HISS gives the (010) surface of Ag2Al (P21/m) (7.5 Å film) a work function of 4.18 eV.
DFT-r2SCAN predicts that the (100) surface plane of CdHg4S2Se3 (I-4m2) (8.5 Å thick layer) has a surface energy of 0.22 J/m2.
r2SCAN+D3(BJ) predicts that a 2D form of Tl2O2ClBr (Pmm2) (3-layer-thick film) has a mean electron mass of 0.28 m_e.
DFT-HSE06 gives a palladium atom occupying a ruthenium lattice site (PdRu) in B2 ruthenium aluminide (Pm-3m) (1-in-16 replacement) a density of states within about 0.4 eV of the Fermi level of 0.511 states/eV per atom.
DFT-PBEsol gives the (110) surface plane of V3Al (P4/mmm) (4.3 Å thick layer) a density of states within about 0.2 eV of the Fermi level of 1.519 states/eV per atom.
r2SCAN+rVV10 predicts that a germanium atom occupying an antimony lattice site (GeSb) (next to 6 Se) in Sb2Se2Te (R3m) (1-in-14 replacement) has a substitution energy of 0.51 eV.
DFT-PBEsol gives neutral antisite silver on the indium sublattice (AgIn) in Mg9AgIn2 (P4/mmm) (supercell size: 48 atoms) a density of states within about 0.4 eV of the Fermi level of 0.415 states/eV per atom.
PBEsol+DMFT gives epsilon-Fe5Al8 a largest lasting moment of a d shell in the paramagnet of 1.315 μB and a largest instantaneous moment of a d shell of 2.055 μB.
DFT-r2SCAN gives SrIrRh2Ga4 (R-3m) a lattice constant a of 4.208 Å, a lattice constant c of 27.95 Å, a density of 8.885 g/cm³, a mean distance to the nearest neighbour of 2.642 Å and a shortest distance between two atoms of 2.558 Å.
DFT-HSE06 gives a (010) slab of SrRuSi2 (~8 Å thick, indexed on the ordered crystal's axes) a calculated band gap of 0.00 eV.
DFT-r2SCAN gives a (110) slab of YPtPdIn (roughly 12 Å in thickness, outermost In sites occupied by Al) a work function of 3.45 eV.
DFT-HSE06 gives the (010) surface plane of MgCdZnTe3 (Imm2) (8.9 Å thick layer) a mean distance to the nearest neighbour of 2.698 Å, a distance between the film's outermost nuclei of 7.301 Å and a shortest distance between two atoms of 2.611 Å.
PET-OMat-S (machine-learned potential) predicts that VFe2SnPb2 (Amm2) has an energy of formation of 0.24 eV/atom.
HSE03+SOC gives the (11-20) surface plane of hcp tin (10.1 Å thick layer) (remark: doubtful) a density of states within about 0.2 eV of the Fermi level of 0.525 states/eV per atom.
OFR2 gives the (110) surface plane of Nb2Ni2GeSi (Pmc2_1) (9.8 Å thick layer) (remark: doubtful: it includes the strain energy of another functional's geometry) a surface energy of 2.64 J/m2.
DFT-r2SCAN gives a neutral W-on-Nb antisite in NbWTi2C4 (R-3m) (32-atom cell) a density of states within about 0.4 eV of the Fermi level of 0.333 states/eV per atom.
DFT-r2SCAN predicts that Sn substituting for In (next to 11 Au and 1 In) in Au8In3 (C2/m) (1 in 9) has a lattice constant a of 9.536 Å, a lattice constant b of 4.175 Å, a lattice constant c of 10.55 Å, a mean distance from the doped site to its 12 nearest neighbours of 3.013 Å and a change in volume per atom of 0.400 %.
MS0 gives Sr2LaTaO6 (C2/m) a mean electron mass of 0.81 m_e.
DFT-r2SCAN predicts that the (110) surface of Ru2IrSi3 (P4/mmm) (10.4 Å film) has a surface energy of 0.88 J/m2.
DFT-HSE06 gives a chromium atom occupying a manganese lattice site (CrMn) in H2MnP2O7 (C2/c) (1-in-4 replacement) a calculated widest gap near the Fermi level of 4.561 eV, a calculated gap between filled and empty levels of 4.561 eV, a net spin moment of the cell of 19 μB and a largest spin moment on one atom of 4.410 μB.
DFT-PBEsol gives a neutral Y vacancy in YFe2GeP (I4mm) (25-atom cell, from the pure elements) a defect formation energy of 4.56 eV.
DFT-HSE06 gives P substituting for Ge in SiGe (Pnnm) (1 in 16) a calculated widest gap near the Fermi level of 1.058 eV and a calculated gap between filled and empty levels of 0.000 eV. Experimentally, Si0.5Ge0.5 (alloy, amorphous) has an optical gap of 1.43 eV (film, hydrogenated a-Si,Ge:H, about 50 at.% Ge, magnetron sputtered, Tauc plot).
optB88-vdW gives a bromine atom occupying a sulfur lattice site (Br_{S}) (4-fold site) in trivanadium tetrasulfide (P6_3/m) (with 6.25% bromine) a density of states within about 0.4 eV of the Fermi level of 0.543 states/eV per atom.
r2SCAN+D3(BJ)-ATM gives a 2D form of Pd2GeO6 (C2/m) (3-layer-thick film) a cleavage energy of 0.31 J/m2.
DD-r2SCANH gives scandium aluminate perovskite (Pnma) a calculated widest gap near the Fermi level of 7.661 eV and a calculated gap between filled and empty levels of 7.661 eV.
DFT-PBEsol predicts that a (001) film of LaAuIn (about 12 Å thick (on the ordered crystal's own axes)) has a lattice constant a of 4.775 Å, a lattice constant b of 7.587 Å, a mean distance to the nearest neighbour of 2.898 Å and a height between the outermost atoms of 11.06 Å.
DFT-PBEsol gives Ca3PbGe2O8 (C2) an energy of formation of -2.32 eV/atom.
SCAN gives a sheet of SnGeSSe (P21/m) (2 layers) a calculated smallest direct gap of 1.376 eV.
vdW-DF predicts that MgC2 (P42/mnm) has a calculated band gap of 2.80 eV.
DFT-HSE06 predicts that a neutral H interstitial in TiHf5C5N (P2/m) (24-atom cell, from the pure elements) (remark: doubtful: it includes the strain energy of another functional's geometry) has a defect formation energy of 1.14 eV.
DFT (LDA) predicts that the (10-10) surface of Sc3ZnAl3Ge2 (P-62m) (5.9 Å film) has a density of states within about 0.2 eV of the Fermi level of 0.404 states/eV per atom.
HSEsol+SOC gives lead dioxide (Pnnm) (remark: doubtful: the gap is so narrow that the bands may be crossed or inverted) a calculated smallest direct gap of 0.281 eV.